Computed values

Within r2SCAN, Nb2Ir3Co3 (space group P-6m2) is found to have a density of 14.14 g cm⁻³, a mean nearest-neighbour (NN) spacing of 2.653 angstrom, a cell length a of 5.432 angstrom, a cell length c of 4.317 angstrom and a mean Nb-site bond distance (CN = 12) of 2.705 angstrom.
Within HSE06, Mg2VO3 (space group Immm) (-2% uniaxial strain along [010]) is found to have a computed band gap of 3.3 eV.
Within r2SCAN, Sr4Li3Sn (space group Pmm2) (remark: doubtful: the cell isn't fully relaxed) is found to have a formation energy from the elements of -0.2 eV/atom.
ordered GeS0.25Te0.75 (space group R3m) was studied in r2SCAN, where its Voigt–Reuss–Hill shear modulus equals 22.59 GPa, its Young's modulus E in the Hill approximation equals 55.87 GPa, its C11 equals 86.04 GPa, its C12 equals 22.63 GPa and its C13 equals 25.52 GPa.